(001) TaRu2 surface (Pnma)
functional: r²SCAN+rVV10
work function: 4.52 eV

Ca3RuO6 (R-3)
functional: r²SCAN
volume: 13.7 Å³ per atom

Cu3MgFe2O8 (C2/m), temperature: 300, mass of: Cu, mass: 300.0
functional: Boltzmann equation in the hybrid HSE06, with Cu's mass set to 300
remark: without scattering by spins
lattice thermal conductivity along b at 300 K by the Boltzmann equation in HSE06, with one element's mass changed: 21.58 W/(m K)
lattice thermal conductivity along c at 300 K by the Boltzmann equation in HSE06, with one element's mass changed: 18.68 W/(m K)

La11Ir4In9 (Cmmm)
functional: Meep, on r²SCAN
contrast of the mask's dense lines: 92.9 %
mask's difference in best focus between two pitches: 14.1 nm

Fe6Ga2B (P4/mmm), double counting: fixed, bands: r2scan, kelvin: 600
functional: r²SCAN+DMFT at 600 K with a fixed double counting
resistivity's change with a tenth of the assumed scattering rate: 8 %
paramagnet's power factor at 600 K by DMFT: 0.0 μW/(cm K²)
paramagnet's electronic thermal conductivity at 600 K by DMFT: 10.2 W/(m K)

Mg4Te3Se (Pmn2_1)
functional: r²SCAN+rVV10
formation energy: -1.13 eV per atom

Mg3CdO4 (Cmmm), carriers: electrons
functional: full matrix elements in PBEsol, on HSE06's bands
electron mobility from full matrix elements: 230 cm²/(V s)

DyCuOSe (P4/nmm)
functional: r²SCAN+rVV10
formation energy: -2.25 eV per atom

Mn5CrO8 (C2/m)
functional: Boltzmann equation in r²SCAN
remark: without scattering by spins
ratio of the best direction's lattice thermal conductivity to the worst's at 300 K by the Boltzmann equation in r2SCAN: 1.24
lattice thermal conductivity in its worst direction at 300 K by the Boltzmann equation in r2SCAN: 10.56 W/(m K)
mean lattice thermal conductivity in r2SCAN at 300 K: 11.98 W/(m K)

AgMgGaSe3 (Cm)
functional: HSE
net magnetic moment: 0.00 μB per atom

ZnMnTeO6 (P42nm)
functional: r²SCAN+U
net magnetic moment: 0.33 μB per atom

Lu2HgO4 (P-3m1), temperature: 300
functional: HSE
lattice thermal conductivity along c at 300 K by the Boltzmann equation in HSE06: 5.67 W/(m K)